{"formula": "IrAg2NaCl8", "sg": "#10", "xc": "r2SCAN meta-GGA", "Weiss temperature [K]": 118}
{"formula": "La2NiRh4P3", "sg": "P-4m2", "xc": "r2SCAN meta-GGA", "magnetic polarization J [T]": 0.049, "spin polarisation at the Fermi level [%]": -35}
{"formula": "Cr4FeCuSe8", "sg": "#216", "xc": "r2SCAN meta-GGA", "magnetic polarization J [T]": 0.29}
{"formula": "Ga4Co3Sc2", "sg": "#69", "xc": "r2SCAN meta-GGA", "B0 [GPa]": 115}
{"formula": "Ir2Y6O", "sg": "#14", "xc": "r2SCAN meta-GGA", "DOS at EF [per eV per atom]": 0.76}
{"formula": "LaSiF", "sg": "#63", "xc": "r2SCAN meta-GGA", "position of the reflectivity dip [nm]": 450, "minimum reflectance of the dip [%]": 30}
{"formula": "Ba8SrPt4", "sg": "C2/m", "xc": "r2SCAN meta-GGA", "rigidity modulus [GPa]": 8.5, "tensile modulus [GPa]": 22.2, "Poisson's ratio": 0.30, "calculated density [g/cm³]": 5.47, "bulk modulus under hydrostatic loading [GPa]": 18.5, "universal anisotropy factor AU": 0.54}
{"formula": "Bi2IrCoZr2", "sg": "#6", "xc": "HSE06 hybrid DFT", "computed band gap [eV]": 1.19}
{"formula": "BaNi2Al", "sg": "Pmmn", "xc": "r2SCAN meta-GGA", "average net Bader charge per Ba atom [e]": 1.15, "average net Bader charge per Ni atom [e]": -1.26, "average net Bader charge per Al atom [e]": 1.37}
{"formula": "Co3NiO8", "sg": "#12", "xc": "r²SCAN+U shifted to the HSE06 gap", "refractive index at 589 nm in a direction 50° from the a axis": 3.14, "n (E ∥ b, λ = 589 nm)": 3.15, "589 nm refractive index for polarization 16° off the c-axis": 3.19}
{"formula": "Y5Si2As2", "sg": "Cmce", "xc": "r2SCAN meta-GGA", "remark": "metallic, and in good metals electrons carry most of the heat", "B/G": 1.84, "longitudinal wave velocity [km/s]": 5.12, "S-wave velocity VS [km/s]": 2.88, "average sound velocity [km/s]": 3.20, "Debye temperature [K]": 333, "minimum lattice thermal conductivity [W/m·K]": 0.74}
{"formula": "IrAg3Cl6F2", "sg": "#12", "xc": "r2SCAN meta-GGA", "F 2p electron count per atom (filled states)": 5.7, "F 2p-band center vs. EF (occupied states) [eV]": -3.99}
{"formula": "GaFe6Ge", "sg": "#123", "xc": "r2SCAN meta-GGA", "mean imaginary dielectric constant ε₂ due to interband transitions at wavelengths of 800 to 2500 nm": 23}
{"formula": "VHfCa2O6", "sg": "#14", "xc": "HSE06 hybrid DFT", "computed band gap [eV]": 2.52}
{"formula": "ScBaSe3", "sg": "#12", "xc": "r²SCAN+rVV10", "electron effective mass at 4° from the c axis [m₀]": 0.31, "effective mass of electrons along the crystallographic b axis [m₀]": 2.8, "electron eff. mass (4° off the (100) normal) [m₀]": 5.3}
{"formula": "C32H36N2", "sg": "#2", "xc": "r²SCAN+rVV10 shifted to the HSE06 gap", "refractive index n (λ → ∞)": 1.94, "electronic dielectric constant": 3.77, "refractive index n (λ = 589 nm)": 2.30, "long-wavelength birefringence": 0.758, "589 nm birefringence": 1.508, "energy at which direct absorption first reaches 1 per micrometre [eV]": 2.43}
{"formula": "ZnRh5Mn2B2", "sg": "#127", "xc": "r2SCAN meta-GGA", "magnetic moment [Bohr magnetons per atom]": 0.00}
{"formula": "NiHgGe2O6", "sg": "#15", "xc": "r²SCAN+U", "conduction-band effective mass [m₀]": 0.34}
{"formula": "rhabdophane-type NdPO4", "xc": "r2SCAN meta-GGA", "electric field gradient (EFG) Vzz at phosphorus nuclei [×10²¹ V/m²]": -0.70, "quadrupole asymmetry parameter for phosphorus": 0.27, "electric field gradient (EFG) Vzz at oxygen nuclei [×10²¹ V/m²]": 7.53, "quadrupole asymmetry parameter for oxygen": 0.25, "modulus of the oxygen nuclear quadrupole coupling e²Qq/h [MHz]": 4.66, "frequency of the uppermost O NQR line [MHz]": 1.38}
{"formula": "PmCl3", "sg": "#194", "xc": "HSE06 hybrid DFT", "remark": "4f levels left out", "computed band gap [eV]": 4.41}
{"formula": "NiCo", "sg": "#166", "xc": "r2SCAN meta-GGA", "ΔHf [eV atom⁻¹]": 0.01}
{"formula": "C2H9AsN4O4S", "sg": "#2", "xc": "r²SCAN + spin-orbit coupling", "spin splitting ΔEVB [meV]": 0.00, "linear-in-k valence-band spin-splitting parameter [eV Å]": 0.00, "CB spin splitting [meV]": 0.00, "k-linear conduction-band spin-splitting coefficient [eV Å]": 0.00}
{"formula": "Ba2Pt4Ga3Al", "sg": "P-4m2", "xc": "r2SCAN meta-GGA", "ΔHf [eV atom⁻¹]": -0.89}
{"formula": "WTi2Zr", "sg": "#123", "xc": "r2SCAN meta-GGA", "R(450 nm) [%]": 50, "R(550 nm) [%]": 56, "R(633 nm) [%]": 57, "R(650 nm) [%]": 58}